Computed values

Formula, Symmetry, Theory, Result
AgGaSiSe4, I-4, r²SCAN+rVV10, average Bader charge of Ag 0.34 e; average Bader charge of Ga 1.07 e; average Bader charge of Si 2.19 e; average Bader charge of Se -0.90 e
Y-Co-Ga compound Y₅CoGa₂, No. 55, r2SCAN meta-GGA, average Bader charge of Y 1.34 e; average Bader charge of Co -2.48 e; average Bader charge of Ga -2.12 e
C8H13CuN5O7, P-1, r²SCAN+rVV10, average Bader charge of Cu 1.26 e; average Bader charge of C 0.96 e; average Bader charge of O -1.25 e; average Bader charge of N -1.12 e; average Bader charge of H 0.42 e
LaSc2Mg9, R-3m, r2SCAN meta-GGA, average Bader charge of La 1.07 e; average Bader charge of Sc 1.08 e
Ca-Cu-In compound Ca₆CuIn₅, No. 65, r2SCAN meta-GGA, average Bader charge of Ca 1.31 e; average Bader charge of Cu -1.25 e; average Bader charge of In -1.32 e
CoCu2Al7, P4/mnc, r2SCAN meta-GGA, average Bader charge of Co -5.00 e; average Bader charge of Cu -1.87 e; average Bader charge of Al 1.25 e
Sc5Co2Bi, I4/mcm, r2SCAN meta-GGA, average Bader charge of Sc 1.32 e; average Bader charge of Co -2.27 e; average Bader charge of Bi -2.06 e
BaCu₃S₃ (barium copper sulfide), No. 223, r2SCAN meta-GGA, average Bader charge of Ba 1.52 e; average Bader charge of Cu 0.46 e; average Bader charge of S -0.96 e